ordered In0.25Al0.75As in #215, Rh_{In} center, chemically ordered alloy
functional: r²SCAN
distance from the Rh atom to its nearest neighbour, As (charge +2): 2.40 Å
displacement of the Rh atom from the lattice site (charge +2): 0.02 Å
distance from the Rh atom to its nearest neighbour, As (charge +1): 2.41 Å
displacement of the Rh atom from the lattice site (charge +1): 0.06 Å
distance from the Rh atom to its nearest neighbour, As (charge -1): 2.46 Å
displacement of the Rh atom from the lattice site (charge -1): 0.00 Å